First-principles data

PBEsol ΔSCF on r2SCAN geometries gives a Sb-for-Ga substitution (Sb_Ga) in zinc-blende gallium phosphide (space group No. 216) (charge 0, atom: P with 3 Ga at 2.39 Å and 1 Sb at 2.61 Å, 2.6 Å from the defect) (remark: such values missed their lab check, which had only other elements; one k-point can split like atoms by about 0.3 eV) a P 2p XPS chemical shift relative to the defect-free host of 0.30 eV.